[DFT-r2SCAN] Mg5Te4S (I-4m2): ε_∞ (r2SCAN) = 4.83
[DFT-r2SCAN] Mo (Im-3m), (110) surface: specific surface energy = 3.0 J/m² [measured: Mo (bcc, Im-3m): mean surface energy = 2.2 J/m²]
[DFT-r2SCAN] PdCu4 (P42/m): magnetization M = 0.0 Bohr magnetons per atom
[r²SCAN+rVV10] AgCuZnSiTe4 (I-4), neutral silver-site vacancy (VAg), silver chemical potential at its upper limit: ΔE_f = 0.3 eV
[the study of a defect (r²SCAN, against HSE06's band edges)] La3ScO6 (R-3), interstitial sulfur atom (S_i): ΔE_f of the defect at midgap under optimal growth conditions for its formation = 2.90 eV, midgap interstitial formation energy E_form relative to the elemental phase = 1.68 eV
[HSEsol] CaMg11Zn12Se24 (Pm): calculated E_g = 2.9 eV
[r²SCAN+U] NaMg4V3O12 (I-42d): calculated E_g = 3.7 eV
[r²SCAN+U] AlVW2O8 (P2/c): calculated smallest valence-to-conduction band separation at the same k-point = 1.25 eV
[DFT-HSE06] Hg4SiSe6 (Cc): calculated E_g = 0.7 eV
[DFT-r2SCAN] NaNb15N16 (Fmm2): bulk modulus = 313 GPa
[DFT-r2SCAN] La3AlTe6 (110) surface (Cmc21): IP = 4.6 eV
[RPBE] LaCo10Ga3 (100) surface (Fmm2): E_ad of O using RPBE = -1.22 eV